Simulation summary

We ran HSE06 + SOC on hole-type charge carriers in AlGaBaSe$_{4}$ [#125] and found that its thermopower S with 1e+18 carriers/cm³ at 600 K is 652 μV K⁻¹, its thermopower S with 1e+19 carriers/cm³ at 600 K is 454 μV K⁻¹, its thermopower S with 1e+20 carriers/cm³ at 600 K is 263 μV K⁻¹ and its thermopower S with 1e+21 carriers/cm³ at 600 K is 95 μV K⁻¹.

When conduction electrons in ordered Ga$_{0.8}$Al$_{0.2}$Sb [#160] is calculated with r2SCAN + SOC (remark: The undoped crystal's own electrons and holes change the coefficient by 10 μV/K or more up to 10¹⁸ per cm³ at 900 K, and the second set's often at heavier doping and lower temperature too. Those values hang on the gap, and on giving electrons and holes the same relaxation time. r2SCAN usually makes a gap too narrow. HSE06 gives these bands a gap of 0.76 eV), the thermopower S with 1e+18 carriers/cm³ at 600 K is -354 μV K⁻¹, the thermopower S with 1e+19 carriers/cm³ at 600 K is -244 μV K⁻¹ and the thermopower S with 1e+20 carriers/cm³ at 600 K is -139 μV K⁻¹.

When electrons in Mg2Ga2Se2S3 [P-3m1] is calculated with r2SCAN + SOC, the thermopower S with 1e+18 carriers/cm³ at 600 K is -411 μV K⁻¹, the thermopower S with 1e+19 carriers/cm³ at 600 K is -229 μV K⁻¹ and the thermopower S with 1e+20 carriers/cm³ at 600 K is -129 μV K⁻¹.

We ran HSE06 + SOC on hole-type charge carriers in PtHfGe [#62] and found that its thermopower S with 1e+18 carriers/cm³ at 600 K is -14 μV K⁻¹, its thermopower S with 1e+19 carriers/cm³ at 600 K is -12 μV K⁻¹, its thermopower S with 1e+20 carriers/cm³ at 600 K is 16 μV K⁻¹ and its thermopower S with 1e+21 carriers/cm³ at 600 K is 66 μV K⁻¹.

When conduction electrons in C$_{16}$H$_{16}$CdO$_{10}$S [#5] is calculated with r2SCAN + SOC (remark: The electrons are so heavy that they may hop rather than move in bands, which the calculation assumes), the thermopower S with 1e+18 carriers/cm³ at 600 K is -740 μV K⁻¹, the thermopower S with 1e+19 carriers/cm³ at 600 K is -542 μV K⁻¹, the thermopower S with 1e+20 carriers/cm³ at 600 K is -342 μV K⁻¹ and the thermopower S with 1e+21 carriers/cm³ at 600 K is -129 μV K⁻¹.

We ran r2SCAN + SOC on hole-type charge carriers in TlF$_{3}$ [#62] (remark: The holes are so heavy that they may hop rather than move in bands, which the calculation assumes) and found that its thermopower S with 1e+18 carriers/cm³ at 600 K is 875 μV K⁻¹, its thermopower S with 1e+19 carriers/cm³ at 600 K is 676 μV K⁻¹, its thermopower S with 1e+20 carriers/cm³ at 600 K is 478 μV K⁻¹ and its thermopower S with 1e+21 carriers/cm³ at 600 K is 278 μV K⁻¹.

We ran HSE06 + SOC on conduction electrons in AuZnF$_{5}$ [#2] and found that its thermopower S with 1e+18 carriers/cm³ at 600 K is -765 μV K⁻¹, its thermopower S with 1e+19 carriers/cm³ at 600 K is -567 μV K⁻¹, its thermopower S with 1e+20 carriers/cm³ at 600 K is -370 μV K⁻¹ and its thermopower S with 1e+21 carriers/cm³ at 600 K is -181 μV K⁻¹.

When conduction electrons in Mo$_{2}$MgO$_{7}$ [#14] is calculated with r2SCAN + SOC, the thermopower S with 1e+18 carriers/cm³ at 600 K is -769 μV K⁻¹, the thermopower S with 1e+19 carriers/cm³ at 600 K is -571 μV K⁻¹, the thermopower S with 1e+20 carriers/cm³ at 600 K is -372 μV K⁻¹ and the thermopower S with 1e+21 carriers/cm³ at 600 K is -176 μV K⁻¹.